First-principles data

wurtzite GaN in P63mc, K on Ga's site, charge -1, spin 1/2, about Cs symmetry | r2SCAN on HSE06 geometries | net spin on all the Ga atoms: -0.02 electrons | net spin on all the K atoms: 0.04 electrons | net spin on all the N atoms: 0.98 electrons